Simulation summary

[r²SCAN] MgCd₅S₆ in C2/m, #12 (remark: doubtful): average ε_∞ = 7.228, directionally averaged long-wavelength refractive index = 2.688
[WC] Lu₄S₄TeSe in C2/m, #12: highest Γ-point phonon frequency of the simulation cell = 336.9 1/cm
[HSE06] GaCuPdIr in F4̄3m, #216: electronic DOS in a window of about ±0.2 eV centered on the Fermi energy = 0.257 states/eV per atom, ⟨v_F⟩ = 7.514 10⁵ m/s, VRH shear modulus G = 77.62 GPa, polycrystalline Young's modulus (Hill) = 207.0 GPa, elastic modulus C11 = 270.7 GPa, elastic modulus C12 = 175.7 GPa
[LDA] SnIrCa in P4/nmm, #129: electronic DOS in a window of about ±0.2 eV centered on the Fermi energy = 0.491 states/eV per atom
[DD-r2SCANH] SnNa₂F₆ in P3̄1m, #162: computed minimum direct band gap = 12.05 eV
[r2SCAN+D3(BJ)] ordered TiTe₂.₅Se₀.₅ in Pm, #6: electronic DOS in a window of about ±0.4 eV centered on the Fermi energy = 0.306 states/eV per atom, highest Γ-point phonon frequency of the simulation cell = 278.6 1/cm, TiSe₃–TiTe₃ mixing energy (P21/m endmembers as reference) = 2.929 meV per atom
[r²SCAN] Ru₆GeSi₂ in P6̄, #174: electronic DOS in a window of about ±0.2 eV centered on the Fermi energy = 0.646 states/eV per atom
[DD-r2SCANH] HgSb₂Te₂Cl₂ in C2/m, #12: computed electronic band gap = 1.18 eV